DFT results

[HSE06-D3(BJ)//r²SCAN+rVV10] Cl-passivated Si(111), reaction Si2H6(g) + Cl* → SiH3* + SiH3Cl(g) (exchange with a surface group; the two bonds swap partners) at a surface Si atom, simulation box cross-sectional area: 1.15 nm2 (remark: its k-points omit Γ, so the gap may be too wide): calculated thin-slab band gap including surface states before the reaction = 1.62 eV, vacuum-aligned highest occupied eigenvalue of the initial slab = -6.25 eV, E_LUMO of the slab vs. vacuum (before the step) = -4.63 eV, calculated thin-slab band gap including surface states after the reaction and removal of any gaseous product = 1.63 eV, ε_HOMO of the product slab relative to the vacuum level after removal of any volatile product = -6.15 eV, position of the reacted slab's lowest empty electronic state relative to E_vac after release of any product gas = -4.52 eV
[HSE06-D3(BJ)//r²SCAN+rVV10] a-SiO2 with Si-CH3 species at an areal density of 4.1 nm⁻², etch step (*O)3Si(CH3) + HF(g) + NH3(g) → (*O)3SiF + CH4(g) + NH3(g) (HF replacing CH3, with NH3 as the proton's relay), initial d(Si-O) = 1.61, 1.64, 1.66 Å and d(Si-C) = 1.84 Å at the reacting Si, 1.84 Å bond broken, cell area 1.45 nm² (remark: one patch of a glass that a learned potential made; one site of one small amorphous model): calculated band gap of the thin slab before the reaction step, including surface states = 6.96 eV, pre-reaction highest occupied energy level of the slab with respect to vacuum = -7.94 eV, energy of the lowest unoccupied state of the initial slab, referenced to vacuum = -0.98 eV